DFT results

Task: estimate the DFT-r2SCAN result for FePt₂Ni (C2/m).
Answer: bulk modulus 231 GPa

Q: What does DFT-PBEsol give for Mg₂HgSe₂Te (Cmc2₁)?
A: The bulk modulus is 44 GPa.

Task: estimate the AM05 result for RbKH₂I₄ (I422).
Answer: bulk modulus 7 GPa

Task: estimate the PET-OMat-S+D3(BJ) (machine-learned potential) result for AuGaBrI₃ (P1).
Answer: bulk modulus 12 GPa

Q: What does PET-OMat-S (machine-learned potential) give for MnRuIrGe (F-43m)?
A: The bulk modulus is 219 GPa.

Task: estimate the PET-OMAD-S (machine-learned potential) result for Cd2MgZn3S6 (Pm).
Answer: bulk modulus 66 GPa

Task: estimate the DFT-PBEsol result for Zr₅RuCo₄ (P4/mmm).
Answer: bulk modulus 148 GPa

Task: estimate the HISS result for Rb₃NbS₂Te₂ (Fmm2).
Answer: bulk modulus 13 GPa

Task: estimate the DFT-r2SCAN result for LiLuSeS (P1).
Answer: bulk modulus 50 GPa

Q: What does DFT-HSE06 give for Sc6MgZnO2 (Fm-3m)?
A: The bulk modulus is 98 GPa.

Task: estimate the DFT-PBEsol result for NiAgCu4 (P-3m1).
Answer: bulk modulus 164 GPa

Task: estimate the DFT-PBEsol result for MgY₂Zn₄ (C2/m).
Answer: bulk modulus 70 GPa

Task: estimate the MACE-MPA-0 (machine-learned potential) result for Mn₆Fe₃Co₂Ni (Cm).
Answer: bulk modulus 183 GPa

Q: What does DFT-r2SCAN give for CaIrAu (Imma)?
A: The bulk modulus is 131 GPa.

Task: estimate the PET-OMat-S (machine-learned potential) result for CaPtP (P2₁3).
Answer: bulk modulus 92 GPa

Q: What does DFT-r2SCAN give for Ba2SrCaS4 (Cmmm)?
A: The bulk modulus is 49 GPa.

Q: What does rVV10 give for Bi3SbS2Te4 (Pm)?
A: The bulk modulus is 31 GPa.

Task: estimate the DFT-r2SCAN result for delafossite CuScO2 (R-3m).
Answer: bulk modulus 150 GPa

Q: What does DFT-PBEsol give for Ag₂Hg₆BiSbO₁₂ (R-3)?
A: The bulk modulus is 54 GPa.

Task: estimate the EAM (force field) result for Fe₈Pt₄NiPd (Amm2) (remark: doubtful: it relaxed to a cell whose proportions differ from the given one's by over 8%).
Answer: bulk modulus 188 GPa

Task: estimate the EAM (force field) result for Pt₅PdNi₆ (Immm).
Answer: bulk modulus 211 GPa

Q: What does PET-OMAD-S (machine-learned potential) give for CaLa₃Pt₂Si₂ (Pm)?
A: The bulk modulus is 74 GPa.

Q: What does PET-MAD-S 1.6 (machine-learned potential) give for TiNb2N3 (P-6m2)?
A: The bulk modulus is 241 GPa.

Q: What does MACE-MPA-0 (machine-learned potential) give for ScWN3 (P21/m)?
A: The bulk modulus is 103 GPa.